Simulation summary

With r²SCAN+rVV10 with HSE06 band edges, we obtain for PbSnTe2 in R3m a p-type pinning energy E_pin(p) − E_VBM of -0.76 eV and an n-type pinning energy below the conduction band minimum of 0.22 eV.

With r²SCAN+rVV10 with HSE06 band edges, we obtain for beta-gallium(II) selenide in P63/mmc a p-type pinning energy E_pin(p) − E_VBM of -0.62 eV.

Calculations on aluminum orthovanadate in I-4 with r²SCAN with HSE06 band edges yield a p-type pinning energy E_pin(p) − E_VBM of 1.56 eV.

With r²SCAN with HSE06 band edges, we obtain for TlCd(NO2)3 in R3 a p-type pinning energy E_pin(p) − E_VBM of 0.97 eV and an n-type pinning energy below the conduction band minimum of 1.66 eV.

With r²SCAN with HSE06 band edges, we obtain for Sr3GeO5 in P4/ncc a p-type pinning energy E_pin(p) − E_VBM of 0.85 eV and an n-type pinning energy below the conduction band minimum of 0.74 eV.

Calculations on KNaTe in Pnma with r²SCAN+rVV10 with HSE06 band edges yield a p-type pinning energy E_pin(p) − E_VBM of -0.26 eV and an n-type pinning energy below the conduction band minimum of -0.29 eV.

Calculations on Cu2MgSnTe4 in I-42m with r²SCAN+rVV10 with HSE06 band edges yield a p-type pinning energy E_pin(p) − E_VBM of -0.01 eV and an n-type pinning energy below the conduction band minimum of 0.48 eV.

With r²SCAN with HSE06 band edges, we obtain for MgZn2O3 in Imm2 a p-type pinning energy E_pin(p) − E_VBM of -0.03 eV and an n-type pinning energy below the conduction band minimum of -1.63 eV.

With r²SCAN with HSE06 band edges, we obtain for half-Heusler ZrNiSn in F-43m a p-type pinning energy E_pin(p) − E_VBM of -0.43 eV and an n-type pinning energy below the conduction band minimum of -1.05 eV.

With r²SCAN+rVV10 with HSE06 band edges, we obtain for C20H4F10O6 in P21/c (remark: only lower bounds) a p-type pinning energy E_pin(p) − E_VBM of 0.90 eV and an n-type pinning energy below the conduction band minimum of 2.45 eV.

Calculations on barium telluride in P63/mmc with r²SCAN+rVV10 with HSE06 band edges (remark: only lower bounds) yield a p-type pinning energy E_pin(p) − E_VBM of -0.73 eV and an n-type pinning energy below the conduction band minimum of -1.41 eV.

Calculations on Na2Ga2GeO6 in C2/m with r²SCAN with HSE06 band edges yield a p-type pinning energy E_pin(p) − E_VBM of 2.38 eV and an n-type pinning energy below the conduction band minimum of 1.16 eV.